- (11-20) CuCaP surface (P6<sub>3</sub>/mmc, hexagonal), 8.0 Å thick: GGA-PBEsol ionization energy 3.68 eV
- ScInN2 (P4/mmm), (110) surface, 4.6 Å film: HSE ionization energy 4.20 eV
- (1 1 0) BiLiI<sub>4</sub> surface (Imma, orthorhombic), 12.5 Å thick: SCAN ionization energy 6.46 eV
- (1 0 0) SnSi<sub>2</sub>Ge<sub>3</sub> surface (I-4m2, tetragonal), d<sub>slab</sub> = 4.1 Å, hydrogen termination: GGA-PBE ionization energy 4.67 eV
- (1 0 0) ZrO<sub>2</sub> surface (Pca2<sub>1</sub>, orthorhombic), 7.9 Å thick: GGA-PBE ionization energy 7.29 eV
- BaSrTiO4 (I4mm), (100) surface, 9.8 Å film: revPBE ionization energy 3.56 eV
- Cr<sub>2</sub>SOBr<sub>2</sub>, atomically thin sheet: GGA-PBEsol (remark: doubtful) ionization energy 5.54 eV
- (1 1 0) Pb<sub>3</sub>S<sub>2</sub>Se surface (I4/mmm, tetragonal), 11.9 Å thick: PBE0@PBE ionization energy 4.99 eV
- (1 1 0) RbCl surface (Pm-3m, cubic), 8.2 Å thick: LAK ionization energy 5.84 eV
- (0 0 1) CdSe<sub>2</sub>O<sub>5</sub> surface (C2/c, monoclinic), 13.1 Å thick: WC ionization energy 6.57 eV
- YOI (P4/nmm, tetragonal), atomically thin sheet, layer count 2: LDA ionization energy 6.38 eV
- Y3Si2I (P-3m1), (11-20) surface, 4.1 Å film: GGA-PBE ionization energy 3.37 eV